[r2SCAN] SrCoZn11 (space group C2/m): states at the Fermi level = 0.31 per eV per atom